Computed values

Calculations on Sn monovacancy in a freestanding 1T-phase SnS2 monolayer with dielectric-dependent range-separated hybrid r2SCAN (remark: the same atoms are lower as another defect; one charge is never the lowest in HSE06 (negative U); such values missed their lab check) yield a charge-state transition level (1+/2+) referenced to the VBM of 1.13 eV, a charge-state transition level (1+/2+) under the CBM of 2.45 eV, a (+2/+1) charge transition level relative to the vacuum level of -6.89 eV, a charge-state transition level (0/1+) referenced to the VBM of 1.13 eV, a charge-state transition level (0/1+) under the CBM of 2.46 eV and a (+1/0) charge transition level relative to the vacuum level of -6.90 eV.
Calculations on a Ca dopant on a Dy site (Ca_Dy) in bixbyite Dy2O3 (Wyckoff 8a site, 6-fold coordinated by O, mean neighbour distance 2.28 Å) with r2SCAN with HSE06 band edges + a polaron self-interaction correction (remark: the host's gap may be too narrow; this method missed its lab check; 4f levels left out) yield a charge-state transition level (1-/0) referenced to the VBM of 0.97 eV and a charge-state transition level (1-/0) under the CBM of 4.48 eV.
Calculations on an added Ga atom in a-SiCN:H (H content 21 at.%) (averaged over the lowest-energy site in each cell) with DD-PBE0 on r2SCAN geometries (remark: not checked against measurements; the glass is a bond-switching model; the guest binds to a flaw of the glass in some cells) yield a charge-state transition level (1+/3+) referenced to the VBM of 1.11 eV and a charge-state transition level (0/1+) referenced to the VBM of 2.43 eV.
Calculations on a Co substitutional (Co_Ge) in diamond-cubic Ge with HSE06 hybrid DFT (remark: an unsure finite-size correction; spin-orbit coupling matters here, and is left out; less sure for a partly filled d or f shell; this method missed its lab check) yield a charge-state transition level (1-/0) referenced to the VBM of 0.09 eV and a charge-state transition level (1-/0) under the CBM of 0.67 eV. As measured, Ge (Fd-3m) has a defect level above the valence band of 0.254 eV (for Co, substitutional, single acceptor (0/-), apparent activation energy, DLTS) and a defect level below the conduction band of 0.31 eV (for Co, acceptor).
With r2SCAN+rVV10 + spin-orbit coupling, we obtain for substitutional defect Bi_Se in an unsupported 1T-PtSe2 sheet one monolayer thick (remark: such values missed their lab check) a charge-state transition level (0/1+) referenced to the VBM of -0.01 eV, a charge-state transition level (0/1+) under the CBM of 1.40 eV, a (+1/0) charge transition level relative to the vacuum level of -5.76 eV, a charge-state transition level (1-/0) referenced to the VBM of 0.81 eV, a charge-state transition level (1-/0) under the CBM of 0.58 eV and a (0/-1) charge transition level relative to the vacuum level of -4.94 eV.
With HSE06 hybrid DFT, we obtain for C in an interstitial position (C_i) in alpha-quartz SiO2 (most stable geometry for each charge state) (remark: not checked against measurements) a charge-state transition level (1-/0) referenced to the VBM of 5.75 eV, a pressure coefficient of the energy separation from the VBM up to the (0/-1) level of -93 meV/GPa and a pressure coefficient of the depth of the (0/-1) charge transition level below the conduction band edge of 198 meV/GPa.
With DD-PBE0 on r2SCAN geometries, we obtain for an extra lanthanum atom in amorphous hydrogenated silicon carbide (a-SiC:H) with H content of 42% (averaged over the lowest-energy site in each cell) (remark: not checked against measurements; the glass is a bond-switching model) a charge-state transition level (1+/3+) referenced to the VBM of 0.89 eV.
Calculations on an extra Mo atom in amorphous SiOₓ with x = 1.5 (averaged over the lowest-energy site in each cell) with r2SCAN+rVV10 on r2SCAN geometries (remark: not checked against measurements; the glass is a bond-switching model; inside a band) yield a charge-state transition level (1+/2+) referenced to the VBM of -0.37 eV.
With DD-r2SCAN, we obtain for a complex of a missing Ga atom and a F dopant on an O site (v_Ga–F_O) in β-Ga2O3 [C2/m] (most stable geometry for each charge state) (remark: not checked against measurements) a charge-state transition level (2-/1-) referenced to the VBM of 2.96 eV, a pressure coefficient of the energy separation from the VBM up to the (-1/-2) level of 15 meV/GPa and a pressure coefficient of the depth of the (-1/-2) charge transition level below the conduction band edge of 30 meV/GPa.
With DD-RSH-CAM, we obtain for a Gd dopant on a Si site (Gd_Si) in zircon (ZrSiO4) (remark: the carriers may be the host's own; a charge may not be stable; this method missed its lab check; 4f levels left out) a charge-state transition level (2+/3+) referenced to the VBM of 1.13 eV and a charge-state transition level (2+/3+) under the CBM of 6.85 eV.
Calculations on Cr in an interstitial position (Cr_i) in rhombohedral zinc indium gallium oxide (ZnInGaO4) [R3m] with DD-RSH-CAM (remark: a lower state may be missing; less sure for a partly filled d or f shell; the host's gap may be too wide; this method missed its lab check) yield a charge-state transition level (2+/3+) referenced to the VBM of 3.52 eV and a charge-state transition level (2+/3+) under the CBM of 0.95 eV.
Calculations on a Sb dopant on a Zn site (Sb_Zn) in wurtzite ZnO [P63mc] (most stable geometry for each charge state) with r2SCAN meta-GGA (remark: not checked against measurements) yield a charge-state transition level (1+/3+) referenced to the VBM of 0.54 eV, a pressure coefficient of the energy separation from the VBM up to the (+3/+1) level of -27 meV/GPa and a pressure coefficient of the depth of the (+3/+1) charge transition level below the conduction band edge of 37 meV/GPa.